- ordered Na₁.₅Li₀.₅O (Pn-3m): LDA volume 12.2 Å3/atom
- Hf₃Ru₃BiAsP (P-6): PBEsol volume 16.7 Å3/atom
- ZrSn₃S₈ (P2/m): PBE+D3(BJ) volume 22.5 Å3/atom
- Ti4CS (F222): LDA volume 14.6 Å3/atom
- ordered Ge₀.₅SiSn₀.₅C (P3m1): PET-OMat-S (machine-learned potential) volume 15.8 Å3/atom
- TaVC₂ (Pmm2): PBE volume 10.6 Å3/atom
- 1T-PtSSe: PBE+D3(BJ) volume 18.4 Å3/atom
- In4GaSb5 (R3m): MACE-MPA-0 (machine-learned potential) volume 34.9 Å3/atom